DFT results

DFT-r2SCAN run on B1 Nb1 Ni1 [P-62m, hexagonal] (remark: doubtful: the average over energy may be far from the value at the Fermi level itself, and can even change the other way) finished: density of states within about 0.2 eV of the Fermi energy = 0.410 states/eV per atom
vdW-DF2 run on HfCoGe2 [P4/nmm], +4.5% biaxial strain in the (110) plane finished: density of states within about 0.2 eV of the Fermi energy = 0.556 states/eV per atom